Computed values

Within HSE06, the F–Mo complex (F_i–Mo_In) in bixbyite In2O3 in Ia-3, No. 206 (charge 0, spin 1, on the In site with 6 O at a mean 2.19 Å, about C1 symmetry, nucleus: Mo with 6 O at 1.96 to 2.17 Å and 1 F at 2.07 Å, part of the defect and with the most spin) (remark: transition-metal guests' couplings missed their lab check; the orbital term is left out, and may be large) is found to have a smallest-magnitude principal component of the molybdenum-95 hyperfine interaction of 67.5 MHz, a ⁹⁵Mo principal hyperfine coupling constant of intermediate magnitude of 101 MHz, a largest-magnitude principal component of the molybdenum-95 hyperfine interaction of 101 MHz and a core-polarization contribution to the isotropic ⁹⁵Mo hyperfine constant of 18.3 MHz.